{"compound": "rhombohedral Cs2O12Pu3Sr", "space_group": "No. 166", "method": "r2SCAN", "total magnetic moment per atom [μ_B/atom]": 0.00}
{"compound": "tetragonal As3Ca2Ni4Rh", "space_group": "No. 115", "method": "r2SCAN", "total magnetic moment per atom [μ_B/atom]": 0.00}
{"compound": "LiCu2F5", "space_group": "Cmcm", "method": "r2SCAN", "total magnetic moment per atom [μ_B/atom]": 0.00}
{"compound": "monoclinic Br4C6NaO2", "space_group": "No. 14", "method": "r2SCAN+rVV10", "total magnetic moment per atom [μ_B/atom]": 0.00}
{"compound": "monoclinic AgBaO5Pu", "space_group": "No. 15", "method": "r2SCAN+U", "total magnetic moment per atom [μ_B/atom]": 0.00}
{"compound": "LiCrP2S7", "space_group": "C2", "method": "r2SCAN+rVV10", "total magnetic moment per atom [μ_B/atom]": 0.00}
{"compound": "tetragonal Mn7N2Zn", "space_group": "No. 123", "method": "r2SCAN", "total magnetic moment per atom [μ_B/atom]": 1.15}
{"compound": "Hf2NbFe", "space_group": "P4/mmm", "method": "r2SCAN", "total magnetic moment per atom [μ_B/atom]": 0.13}
{"compound": "hexagonal Sn3Ti5Zn", "space_group": "No. 193", "method": "r2SCAN", "total magnetic moment per atom [μ_B/atom]": 0.00}
{"compound": "SrCo2As2", "space_group": "I4/mmm", "method": "r2SCAN", "total magnetic moment per atom [μ_B/atom]": 0.00}
{"compound": "cubic AlCoCr4S8", "space_group": "No. 216", "method": "r2SCAN", "total magnetic moment per atom [μ_B/atom]": 0.00}
{"compound": "trigonal Br6CaCsPu", "space_group": "No. 163", "method": "r2SCAN+U", "total magnetic moment per atom [μ_B/atom]": 0.56}
{"compound": "monoclinic C6Cs2FeN6Rb", "space_group": "No. 14", "method": "r2SCAN", "total magnetic moment per atom [μ_B/atom]": 0.06}
{"compound": "monoclinic CrCsLiTe3", "space_group": "No. 11", "method": "r2SCAN+rVV10", "total magnetic moment per atom [μ_B/atom]": 0.46}
{"compound": "Heusler MnRu2Si", "space_group": "No. 225", "method": "r2SCAN", "total magnetic moment per atom [μ_B/atom]": 0.00}
{"compound": "triclinic FeLi8O6", "space_group": "No. 2", "method": "r2SCAN+U", "total magnetic moment per atom [μ_B/atom]": 0.00}